According to HSE06 on r2SCAN geometries, an O atom (bonded to 1 In, 1 Ga and 2 Zn at 1.93 to 2.19 Å) in amorphous InGaZnO4 quenched at 270 K/ps (pristine, quenched model 1) (remark: such values missed their lab check; a learned potential made the glass) has a nuclear quadrupole coupling constant C_Q of ¹⁷O of 1.37 MHz. At the PBEsol level, Sr-site-substituted SrHfO3 in the perovskite structure (1 Mg per 8 f.u.) (stress-free, space group Pm, pseudocubic axes a ≤ b ≤ c) (remark: the same calculation in PBEsol on the r2SCAN+rVV10 structure missed its lab check) shows an ion-clamped dielectric constant in the a direction of 4.42, an ion-clamped dielectric constant along b of 4.38 and a c-axis electronic dielectric constant of 4.37. According to r2SCAN molecular dynamics, the recoil ejection of GeH2 from the surface of Si0.5Ge0.5(100)-(2×1), with one H on each dimer atom, then modified (added HCl: 2.4 per nm²) (kick along the outward normal to the group GeH2 as a whole, which has 2 Ge-Ge bonds to the surface and whose Ge lies 3.11 Å below the highest atom, 1.22 nm² cell at 0 K) (remark: not checked against measurements) has an estimated outward kinetic energy E_k retained by GeH2 after ejection by a recoil of 5.174 eV of 0.30 eV and an estimated outward kinetic energy E_k retained by GeH2 after ejection by a recoil of 6.251 eV of 1.46 eV. At the TASK level, an O vacancy near the amorphous Al2O3/β-Ga2O3(-201) interface (3.1 Å into the β-Ga2O3 from interface 2, at a site bonded to 3 Ga) (remark: one site in one model; a metastable level in HSE06; the same calculation in HSE06 missed its lab check) shows an ε(+2/+1) above the β-Ga2O3 valence band maximum of 2.69 eV and an ε(+1/0) above the β-Ga2O3 valence band maximum of 2.48 eV. According to LAK on r2SCAN geometries, an O atom (bonded to 3 In and 1 Zn; 2.82 Å from the defect) at interstitial H (charge +1; as a hydroxyl; nearest metals Zn at 2.3 Å, Ga at 2.4 Å, Zn at 2.7 Å, In at 2.8 Å and Ga at 2.9 Å) in a-InGaZnO (In:Ga:Zn = 3:1:2) (remark: such values missed their lab check; a learned potential made the glass) has a nuclear quadrupole coupling constant C_Q of ¹⁷O of 1.27 MHz. At the PBEsol ΔSCF on r2SCAN+rVV10 geometries level, a C atom (bonded to 2 H and 2 C; C-C 1.51 to 1.52 Å) of intact adsorbed BuSH on Rh(111) (clean surface) (adsorption density 1.01 nm⁻²) (remark: its lab check passed, but had no case like this; at best metastable, as a reacted form is lower) shows a C 1s core-electron binding energy (CEBE) from E_F on a scale anchored to one measured line of 284.66 eV. At the transition-state theory on r2SCAN+rVV10 level, the reaction O-[C2H6ClSi]* + MoCl5 → O-MoCl4* + [C2H6ClSi]Cl at a full inhibitor layer of dichlorodimethylsilane (bound by SiMe2Cl2 + H* → SiC2H6Cl* + HCl; 2.8 per nm²), less one molecule per cell, on OH-terminated amorphous SiO2 (4.1 OH nm⁻²) (1.45 nm² periodic slab, gas held at 10 Pa) (remark: not checked against measurements; from a constrained structure, not a true saddle; one patch of a glass that a learned potential made; the slab has a lower form; the true top may be higher; with estimated vibrations) shows a log10 of the net rate per site in s⁻¹ at 250 °C, for this reaction in the absence of competing ones of -7.0, a log10 of the net rate per site in s⁻¹ at 400 °C, for this reaction in the absence of competing ones of -5.7 and a log10 of the net rate per site in s⁻¹ at 550 °C, for this reaction in the absence of competing ones of -4.9. At the PBE0-D3(BJ)//ωB97X-D3(BJ) level, the gas-phase ion-pair formation e⁻ + CF3CH=CHF → CF3⁻ + CHF=CH⁺ (rearranged) + e⁻ (parent molecule: (E)-1,3,3,3-tetrafluoropropene) (remark: not checked against measurements) shows a 0 K thermochemical limit for the reaction of 11.80 eV.